reduced-density amorphous InGaZnO4 (ρ = 4.75 g cm⁻³), O atom (bonded to 3 In; 2.62 Å from the defect) at an O vacancy (charge +2; the missing O was bonded to 2 In and 1 Ga; nearest metals Ga at 2.0 Å, In at 2.4 Å, Zn at 2.8 Å, Ga at 2.8 Å and In at 2.8 Å); LAK on r²SCAN geometries (remark: such values missed their lab check; a learned potential made the glass; includes a lasting rearrangement of the glass); quadrupole coupling C_Q of ¹⁷O 5.43 MHz